1. Na4ZrSnSe6 (P1): MACE-MPA-0 (machine-learned potential) (remark: doubtful: the cell and its end members may not have kept one structure) energy of mixing from Na2SnSe3 and Na2ZrSe3 in the P-1 structure 18.17 meV/atom